DFT results

* hexagonal dipalladium silicide (#189), iron impurity atoms dissolved, chemical potentials bounded by the elemental phases or spontaneous vacancy formation, competing compounds not considered: PBEsol on r2SCAN geometries (remark: the same calculation in r2SCAN missed its lab check; this route is in doubt) equilibrium activation energy for diffusion by the Pd vacancy mechanism, relative to its most stable site (Pd-rich limit) 3.95 eV, equilibrium activation energy for diffusion by the Pd vacancy mechanism, relative to its most stable site (Si-rich limit) 1.58 eV